Calculated properties

According to GGA-PBEsol, orthorhombic LaCuZn₂Si (#44) has an enthalpy of formation of -0.45 eV/atom.
According to r²SCAN, IrCo4Ag3 (P3m1) has a calculated VBM–CBM gap of 0.00 eV.
At the LAK level, tetragonal CaMgNiGa₂ (#123) (pressurized to 3 GPa) shows a DOS near EF (about ±0.2 eV) of 0.437 states/eV per atom.
According to HSE, cubic TiNiCu₂ (#216) has a calculated VBM–CBM gap of 0.00 eV.